{"formula": "a-SiO2 functionalized with OH at 4.1 groups/nm²", "case": "C atom (in a molecule with no bond to the surface; bonded to 3 H and N; one of 2 alike) of intact adsorbed SiMe3(NMe2), at a coverage of 0.69/nm²", "xc": "r2SCAN ΔSCF on r2SCAN+rVV10 geometries", "remark": "not checked against measurements; one small patch, and a learned potential made the glass; the surface is metastable, as it has a lower form", "C 1s BE shift referenced to C attached to 3 H and one N in TMSDMA vapor [eV]": 0.19, "initial-state C 1s CLS (ref.: C bonded to 3 H and N in gas-phase DMATMS) [eV]": 0.83, "C 1s XPS shift, final-state part (ref. C bonded to 3 H and 1 N in SiMe3(NMe2) gas) [eV]": -0.64}